RbKTe (Pnma, orthorhombic) | hybrid DFT (HSE06) | calculated VBM–CBM gap 2.78 eV
K₂NpF₈ (I4/mmm, tetragonal) | r²SCAN+U | calculated VBM–CBM gap 1.48 eV
MgPd₄Ag₃ (I4/mmm, tetragonal) | DFT (r2SCAN) | calculated VBM–CBM gap 0.00 eV
ScHfIn₆ (P4/mmm, tetragonal) | DFT (r2SCAN) | calculated VBM–CBM gap 0.00 eV
BeO (I4/m, tetragonal) | DFT (r2SCAN) | calculated VBM–CBM gap 7.23 eV [lab value: BeO (P63mc): band gap = 10.59 eV (ground-state structure, not zinc-blende)]
RbHgPuTe3 (P21/m) | r²SCAN+rVV10 | calculated VBM–CBM gap 0.34 eV
MnOAt2 (C2/m) | hybrid DFT (HSE06) | calculated VBM–CBM gap 0.00 eV
C₁₆H₂₀MnN₂O₁₈ (P-1, triclinic) | hybrid DFT (HSE06) | calculated VBM–CBM gap 2.05 eV